HSE06 with spin-orbit coupling where it matters, at 300 K run on hexagonal PrCd3P3 [#194] (remark: without spin-orbit coupling) finished: density of states effective mass of holes calculated with the HSE06 hybrid functional = 0.72 mₑ
HSE06 with spin-orbit coupling where it matters, at 300 K run on Cd4TeSe3 [I-42m], carriers: holes finished: density of states effective mass of holes calculated with the HSE06 hybrid functional = 1.02 mₑ
HSE06 with spin-orbit coupling where it matters, at 300 K run on rhombohedral SbSiTe3 [#148] finished: density of states effective mass of holes calculated with the HSE06 hybrid functional = 0.60 mₑ
HSE06 with spin-orbit coupling where it matters, at 300 K run on monoclinic HfO2 finished: density of states effective mass of holes calculated with the HSE06 hybrid functional = 3.51 mₑ
HSE06 with spin-orbit coupling where it matters, at 300 K run on tetragonal Ge [#96] finished: density of states effective mass of holes calculated with the HSE06 hybrid functional = 1.59 mₑ
HSE06 with spin-orbit coupling where it matters, at 300 K run on cubic ordered Hg0.25Zn0.75Se [#215] finished: density of states effective mass of holes calculated with the HSE06 hybrid functional = 1.10 mₑ
HSE06 with spin-orbit coupling where it matters, at 300 K run on orthorhombic MgGa2SiN4 [#31], carriers: holes finished: density of states effective mass of holes calculated with the HSE06 hybrid functional = 1.15 mₑ
HSE06 with spin-orbit coupling where it matters, at 300 K run on chalcopyrite MgGeAs2 finished: density of states effective mass of holes calculated with the HSE06 hybrid functional = 0.31 mₑ